Calculated properties

r²SCAN + SOC predicts that ZrFeIr [Imma, no. 74] has an orbital moments (spins along [0 1 0.80], Zr) of -0.015 μB, an orbital moments (spins along [0 1 0.80], Fe) of 0.088 μB, an orbital moments (spins along [0 1 0.80], Ir) of 0.050 μB, an orbital moments (spins along a, Zr) of 0.005 μB and an orbital moments (spins along a, Ir) of 0.029 μB.